Calculated properties

| Formula | Space group | Functional | Electron effective mass m* [m0] |
|---|---|---|---|
| Pb2CdO2Br2 | C2/m | r2SCAN+rVV10 | 0.46 |
| Er2MgS4 | Fd-3m, cubic | DFT-r2SCAN | 0.47 |
| Cs3Li2GaMo4O16 | I-42d | DFT-r2SCAN | 4.00 |
| K2CrPu3O12 | C2/m | DFT-r2SCAN | 2.80 |